First-principles data

formula & symmetry & case & method & remark & smallest principal value of the lattice thermal conductivity tensor at 300 K from the Boltzmann transport equation with r²SCAN+U [W/m-K] & κ$_{lat}$ anisotropy ratio (max/min) at 300 K from BTE calculations using r2SCAN with a Hubbard U correction \\
\hline
Mg3VO4 & Pm-3m & temperature: 300 & Boltzmann equation in r²SCAN+U & without scattering by spins & 44.59 & 1.00 \\